Simulation summary

Q: What does DFT-r2SCAN give for neutral Rh on the Ru site (site 1 of 3) in Y$_4$Ru$_3$Rh in P4/mmm (32-atom cell)?
A: The mean outward NN displacement Δr around the defect is 0.015 Å and the displacement d$_{max}$ of the most displaced host atom is 0.015 Å.

Task: estimate the DFT-r2SCAN result for ordered AgInS$_{0.5}$Te$_{1.5}$ in C2.
Answer: calculated maximum bandgap in the neighbourhood of the Fermi energy 0.594 eV and calculated E$_{gap}$ (HOMO-LUMO) 0.594 eV

Q: What does DFT-r2SCAN give for CoSnPb in P4/mbm?
A: The density of electronic states g(E) within roughly 0.4 eV on either side of the Fermi level is 0.695 states/eV per atom.

Q: What does DFT-HSE06 give for CsRbAgP in Ama2?
A: The calculated energy gap is 1.78 eV.

Task: estimate the r2SCAN+SOC result for the (100) surface of TaMo10 in C2/m (16.8 Å film).
Answer: density of electronic states g(E) within roughly 0.2 eV on either side of the Fermi level 0.663 states/eV per atom

Q: What does DFT-r2SCAN give for a Ga-on-Sn substitution in Mg$_2$Sn$_2$GeO$_8$ in C2/m (1 in 4)?
A: The lattice constant a is 11.68 Å, the b is 3.062 Å, the cell parameter along the c axis is 9.846 Å, the mean dopant–neighbour distance over the 6 closest atoms is 2.078 Å and the per-atom volume change ΔV/V$_0$ is -1.840 %.

Q: What does r2SCAN+rVV10 give for HfZr2CN2 in I4/mmm?
A: The density of electronic states g(E) within roughly 0.2 eV on either side of the Fermi level is 0.251 states/eV per atom.

Q: What does DFT-r2SCAN give for a (11$\bar{2}$0)-oriented surface of Sc$_2$C in P$\bar{3}$m1 (9.9 Å film)?
A: The ⟨d$_{NN}$⟩ is 2.179 Å, the slab thickness between the outermost nuclei is 8.165 Å and the shortest interatomic distance is 2.114 Å.

Q: What does PET-OMat-S (machine-learned potential) give for ZrTiNi4Al2 in P4/mmm?
A: The average volume per atom is 13.5 Å³/atom.

Q: What does DFT-HSE06 give for the (11-20) surface of Sc2InS in R3m (5.3 Å film) (remark: doubtful: it includes the strain energy of another functional's geometry)?
A: The specific surface energy is 1.09 J m-2.

Task: estimate the DFT-HSE06 result for a (111)-oriented surface of RhIn$_2$ in Fm$\bar{3}$m (10.9 Å film).
Answer: calculated energy gap 0.00 eV

Q: What does WC give for a Pt-on-Si substitution in TaSi$_2$ in P3$_2$12 (1 in 18)?
A: The density of electronic states g(E) within roughly 0.4 eV on either side of the Fermi level is 0.314 states/eV per atom.

Q: What does DFT-r2SCAN give for a Se-on-S substitution (next to 2 Ag and 2 Ga) in AgGa$_2$S$_3$I in Cm (1 in 15)?
A: The calculated maximum bandgap in the neighbourhood of the Fermi energy is 1.446 eV and the calculated E$_{gap}$ (HOMO-LUMO) is 1.446 eV.

Task: estimate the HLE17 result for Cs3IrO4 in I4/mmm.
Answer: largest on-site spin moment 0.918 Bohr magnetons

Q: What does DFT-r2SCAN give for a neutral vacant Se site (site 4 of 6) in Cd$_5$ZnSe$_6$ in P1 (24-atom cell, from the pure elements)?
A: The formation enthalpy is 3.13 eV.

Task: estimate the DFT-HSE06 result for a (100)-oriented surface of V$_3$Mo in Immm (9.0 Å film).
Answer: calculated energy gap 0.00 eV